DFT results

AM05 predicts that Nb (No. 225) (remark: doubtful: the cell is unstable against strain in DFT) has an elastic constant C11 of -22.62 GPa, an elastic constant C12 of 279.2 GPa and an elastic constant C44 of -58.44 GPa. DFT (PBE) gives cubic Ag2O (remark: doubtful) an elastic constant C11 of 70.62 GPa, an elastic constant C12 of 68.29 GPa and an elastic constant C44 of 0.12 GPa. SevenNet-l3i5 (machine-learned potential) predicts that NbMoCN (No. 156) has an elastic constant C11 of 402.9 GPa, an elastic constant C12 of 251.9 GPa, an elastic constant C13 of 259.6 GPa, an elastic constant C33 of 562.6 GPa and an elastic constant C44 of -131.7 GPa. DFT (PBE) gives Sn2N2S (No. 194) (remark: doubtful: the cell is unstable against strain in DFT) an elastic constant C11 of 130.8 GPa, an elastic constant C12 of 162.6 GPa, an elastic constant C13 of 82.91 GPa, an elastic constant C33 of 186.3 GPa and an elastic constant C44 of -40.17 GPa.